{"compound": "C26H22MnN12", "space_group": "P-1", "method": "HSE06 hybrid DFT", "calculated band gap [eV]": 3.16}